| crystal | symmetry | system | method | remark | specific surface energy [J m⁻²] |
|---|---|---|---|---|---|
| tetragonal MnRh₄Sn₆ | I-42m, no. 121 | (20-1) slab | r2SCAN | - | 1.09 |
| orthorhombic NdNb₂O₆F | Imma, no. 74 | (112) slab | r2SCAN | - | 0.92 |
| orthorhombic RaBrCl | Pnma, no. 62 | (102) slab | r²SCAN+rVV10 | - | 0.36 |
| diopside (CaMgSi2O6) | C2/c | (010) surface | r2SCAN | - | 1.12 |
| orthorhombic Sc₆Ni₂Pd | Immm, no. 71 | (010) slab, no spin | r2SCAN | - | 1.45 |
| stannite copper zinc germanium selenide | - | (112) slab | r2SCAN | - | 0.47 |
| Janus SnSeS | - | (01-13) slab | r²SCAN+rVV10 | - | 0.34 |
| orthorhombic Ti₃IrO | Cmcm, no. 63 | (010) slab | r2SCAN | - | 2.00 |
| cubic VW₃ | Fm-3m, no. 225 | (331) slab | r2SCAN | - | 3.68 |
| Fe4Ni5 | I4/mmm | (001) surface | r2SCAN | - | 2.40 |
| monoclinic LiSrB₃S₆ | Cc, no. 9 | (001) slab | r²SCAN+rVV10 | - | 0.32 |
| InTeS | P21/c | (011) surface | r²SCAN+rVV10 | perhaps lowered by a distortion | 0.41 |